DFT results

Compound; Functional; Remark; Result
amorphous Nb37Al35La28 oxide; r2SCAN+rVV10; a learned potential made the glass; "average Born dynamical charge of aluminum 3.03 e; average Born dynamical charge of lanthanum 4.30 e; average Born dynamical charge of niobium 5.36 e; average Born dynamical charge of oxygen -2.27 e"
a-Zr0.74Hf0.2Si0.06Ox; r2SCAN+rVV10; a learned potential made the glass; "average Born dynamical charge of hafnium 5.04 e; average Born dynamical charge of oxygen -2.51 e; average Born dynamical charge of silicon 3.63 e; average Born dynamical charge of zirconium 5.12 e"
melt-quenched amorphous Al₂₇.₇Si₁₄.₉O₂₉.₉N₂₇.₆; r2SCAN+rVV10; a learned potential made the glass; "average Born dynamical charge of aluminum 2.77 e; average Born dynamical charge of nitrogen -2.30 e; average Born dynamical charge of oxygen -1.99 e; average Born dynamical charge of silicon 3.11 e"
a-AlLaOx (Al:La = 82:18); r2SCAN+rVV10; a learned potential made the glass; "average Born dynamical charge of aluminum 2.74 e; average Born dynamical charge of lanthanum 3.95 e; average Born dynamical charge of oxygen -1.98 e"
a-Si0.37Al0.35La0.28O1.69; r2SCAN+rVV10; a learned potential made the glass; "average Born dynamical charge of aluminum 2.73 e; average Born dynamical charge of lanthanum 3.94 e; average Born dynamical charge of oxygen -1.92 e; average Born dynamical charge of silicon 3.17 e"
a-Zn0.77Ge0.13Si0.1O1.23; r2SCAN+rVV10; a learned potential made the glass; "average Born dynamical charge of germanium 3.27 e; average Born dynamical charge of oxygen -1.93 e; average Born dynamical charge of silicon 3.19 e; average Born dynamical charge of zinc 2.12 e"
a-Ge0.5Se0.39Si0.11; r2SCAN+rVV10; a learned potential made the glass; "average Born dynamical charge of germanium 1.09 e; average Born dynamical charge of selenium -1.90 e; average Born dynamical charge of silicon 1.83 e"
a-Si0.58Al0.24Sr0.11B0.07O1.73; r2SCAN+rVV10; a learned potential made the glass; "average Born dynamical charge of aluminum 2.66 e; average Born dynamical charge of boron 2.06 e; average Born dynamical charge of oxygen -1.65 e; average Born dynamical charge of silicon 3.15 e; average Born dynamical charge of strontium 2.43 e"
amorphous Si61Ga39 oxide; r2SCAN+rVV10; "a learned potential made the glass; the cells have voids"; "average Born dynamical charge of gallium 2.73 e; average Born dynamical charge of oxygen -1.68 e; average Born dynamical charge of silicon 3.23 e"